DFT results

HSE06 gives the (11-20) facet of C2P2Ti3V [P3m1] (film thickness 7.8 Å) a calculated band gap of 0.00 eV.
HSE06 predicts that the (010) facet of ordered CdS0.2Se0.2Te0.6 [Cm] (film thickness 6.7 Å) has an electron affinity of 3.63 eV.
HSE03 predicts that the (010) facet of Ag3F7Mn [Cm] (film thickness 7.1 Å) has a calculated band gap of 2.63 eV.
MACE-MPA-0+D3(BJ) (machine-learned potential) predicts that a neutral Li interstitial in Mg4SnSiO8 [P3m1] (42-atom cell, from the pure elements) has a formation energy of -2.01 eV.
PET-OMAD-S (machine-learned potential) predicts that As2Ca [Pnma] has a formation energy of -0.77 eV/atom.
HSE06 predicts that Hf substituting for Y in a sheet of YI3 (1 in 8) has a lattice constant a of 7.621 Å, a height between the outermost atoms of 3.522 Å, a mean distance from the doped site to its 6 nearest neighbours of 2.900 Å and a change in area per atom of -1.314 %.
PBEsol predicts that the (100) surface of Co7Cu [Imm2] (4.9 Å film) has a calculated band gap of 0.00 eV.
PBEsol gives Ba2Cu3NiP8 [P-4m2] a formation energy of -0.57 eV/atom.
PBEsol predicts that SbSeTe [P-1] (remark: doubtful: the k-mesh, or the interpolation on it, may be too coarse) has a bulk modulus of 23 GPa.
BLYP gives neutral Co on the S site in CoCs2FS2 [P-3m1] (24-atom supercell, referenced to the pure elements) (remark: doubtful: it includes the strain energy of another functional's geometry) a formation energy of 2.62 eV.
r2SCAN gives neutral Mo on the Hf site in CuHfMoTi [P4mm] (32 atoms per supercell) a largest shift of a host atom of 0.108 Å.
MACE-MPA-0 (machine-learned potential) predicts that ordered InCl0.6I0.4 [C2/m] has a volume of 38.7 Å³/atom.